r²SCAN run on Al substituting for Si at the coincidence interface of tetragonal MoSi2(110) with Ti-terminated TiN(111), substituting on the most open Si site, one solute atom per 0.71 nm², matched at 4:9 surface cells, rotated by 0.1°, TiN strained by 0.9% and 0.6% (remark: not checked against measurements; an idealized interface, with no sites tried inside the TiN) finished: segregation energy from a substitutional site in bulk MoSi2 (negative if bound) = 0.06 eV